r²SCAN predicts that CaFeOS [Cmc2₁] (at the lattice parameters of CaCoOS) has a maximum spin magnetic moment on a single atom of 3.296 μ_B.
HLE16 predicts that AgVI₄ [C2] has a maximum spin magnetic moment on a single atom of 2.596 μ_B.
In the lab, FeNb2O6 (Pbcn) shows an ordered moment of 3.87 μB (for Fe, 4.2 K). HSE12 predicts that iron(II) niobate [P4₂/mnm] has a maximum spin magnetic moment on a single atom of 3.645 μ_B.
GGA-PBEsol predicts that NaPuCO₅ [P6₃/mmc] (+1.2% (112̄0) biaxial strain) has a maximum spin magnetic moment on a single atom of 2.362 μ_B, an energy difference ΔE with respect to the unstrained lattice of 0.928 meV atom⁻¹ and an average in-plane stress (tensile positive) of 0.970 GPa.
HSE03 gives SrNi3O4 [Pm-3n] (on the lattice of CaNi3O4) a maximum spin magnetic moment on a single atom of 0.000 μ_B.
BEEF-vdW gives C₁₄H₂₀CuF₁₂N₂O₂ [P2/c] a maximum spin magnetic moment on a single atom of 0.541 μ_B.
revTPSS predicts that Sr₃NiSb₂O₉ [P3̄m1] has a maximum spin magnetic moment on a single atom of 1.616 μ_B.
PBEsol+SOC predicts that Mn₂GeBr₆ [P3̄1m] (P3̄1m-ordered, unlike-pair fraction 67%) has a maximum spin magnetic moment on a single atom of 4.397 μ_B and a largest single-atom μ_orb (magnitude) of 0.012 μ_B.
N12 predicts that C₁₆H₂₄I₄CuN₂ [C2] has a maximum spin magnetic moment on a single atom of 0.282 μ_B.
r²SCAN predicts that Li₂MnSnSe₄ [I4̄] has a maximum spin magnetic moment on a single atom of 4.369 μ_B.
HSE gives HgReF₆ [R3̄] a maximum spin magnetic moment on a single atom of 1.039 μ_B.
r²SCAN gives V₄HgO₁₀ [Amm2] (at the lattice parameters of V₄ZnO₁₀) a maximum spin magnetic moment on a single atom of 0.686 μ_B.
In the lab, MnS (wurtzite, P63mc) at ambient pressure shows an ordered moment of 5 μB (for Mn). mBEEF gives gamma-manganese(II) sulfide (external pressure of 1.5 GPa) (remark: not the ground state) a maximum spin magnetic moment on a single atom of 4.488 μ_B.
r²SCAN predicts that Li₂CrBr₄ [C2/m] (+1.6% (010) biaxial strain) has a maximum spin magnetic moment on a single atom of 3.787 μ_B, an energy difference ΔE with respect to the unstrained lattice of 1.260 meV atom⁻¹ and an average in-plane stress (tensile positive) of 0.570 GPa.
r2SCAN+rVV10 gives Sr2FeCuO4 [C2/m] (at 3 GPa) a maximum spin magnetic moment on a single atom of 2.552 μ_B.
LDA+U predicts that KVS₂O₈ [C2/m] has a maximum spin magnetic moment on a single atom of 1.841 μ_B.
r²SCAN gives Li₂NiBr₅ [Cm] (+0.8% (010) biaxial strain) a maximum spin magnetic moment on a single atom of 0.737 μ_B.
LDA (VWN) predicts that WNi₇ [Fm3̄m] (uniaxial strain ∥ [111]: +0.8%) (remark: doubtful) has a maximum spin magnetic moment on a single atom of 0.000 μ_B.
MVS gives HfCuF₆ [P3̄] a maximum spin magnetic moment on a single atom of 0.934 μ_B.
HSE gives Sr2MnNbO6 [I4/m] a maximum spin magnetic moment on a single atom of 3.708 μ_B.
HSE12s gives CrMo₂O₈ [P3̄m1] a maximum spin magnetic moment on a single atom of 2.314 μ_B.
GGA-PBEsol gives PuGe₂ [C2/c] (uniaxial strain ∥ [001]: +2.25%) a maximum spin magnetic moment on a single atom of 4.945 μ_B.
HSE gives Sr3Mn2O5 [Immm] a maximum spin magnetic moment on a single atom of 3.681 μ_B.
WC gives LuVNO [P4/mmm] a maximum spin magnetic moment on a single atom of 2.330 μ_B.